| Formula | Space group | System | Theory | Remark | Result |
|---|---|---|---|---|---|
| potassium tantalate(100) slab | No. 221 | cubic perovskite structure, 16.0 Å slab, relaxed in the 1×1 cell, cut between atomic planes 2.00 Å apart, with K and O outermost on one side and Ta and O on the other | DFT-r2SCAN | may depend on the slab's thickness | work function φ (on the side cut with K and O outermost) 4.59 eV; work function φ (on the side cut with Ta and O outermost) 3.27 eV |
| Ti-substituted Al(111) with 25% Ti in the first atomic layer | - | - | RPBE | the added element's arrangement is assumed | work function φ 3.98 eV |
| tantalum nitride(10-10) slab | No. 189 | ε-phase structure, 18.0 Å slab, relaxed in the 1×1 cell, cut between atomic planes 1.50 Å apart, with Ta and N outermost on one side and Ta on the other | DFT-r2SCAN | r2SCAN probably overstates the clean faces' magnetism; may depend on the slab's thickness | work function φ (on the side cut with Ta and N outermost) 4.51 eV; work function φ (on the side cut with Ta outermost) 4.20 eV |
| Cu | Fm-3m | cleavage through a sheet of Bi on Cu sites in the (111) plane, 9.04 Bi per nm² or 1 per 2 primitive cells of the plane, neutral cell, cut between atomic planes 2.06 Å apart, with Bi on the relaxed surface after cleaving | DFT-r2SCAN | - | work function φ (of the face with Bi) 3.87 eV |
| Rh | Fm-3m | cleavage through a sheet of Ir on Rh sites in the (111) plane, 4.0 Ir per nm² or 1 per 4 primitive cells of the plane, neutral cell, cut between atomic planes 2.19 Å apart, with Ir on the relaxed surface after cleaving | DFT-r2SCAN | - | work function φ (of the face with Ir) 5.25 eV |
| titanium | No. 194 | (0 1 -1 11) surface plane, stepped surface with (0001) terraces, unreconstructed | LDA on rescaled PBEsol geometries | not checked against measurements | work function φ 4.31 eV |